At the HSE06 level, Ra3Er2O5Cl2 in I4/mmm (remark: 4f levels left out) shows a calculated Eg (direct) of 5.29 eV.
According to HSE06, half-Heusler IrZrAs in F-43m, no. 216 has a calculated Eg (direct) of 1.06 eV and a calculated band gap in the presence of spin-orbit coupling of 0.87 eV.
According to r2SCAN+U, monoclinic Ge2VO6 in C2/c, no. 15 has a calculated Eg (direct) of 1.19 eV.
At the HSE06 level, hexagonal SrLiP in P63/mmc, no. 194 shows a calculated Eg (direct) of 2.18 eV.